First-principles data

## MoNi8 (I4/mmm)
PET-OMat-S (machine-learned potential) results
min. optical phonon freq. at Γ (imag. as negative): 167.5 cm^-1

## Ba2ScSnO6 (P4/mmm), ordered P4/mmm structure with 33% unlike-atom pairs
r²SCAN results
calculated band gap: 0.0 eV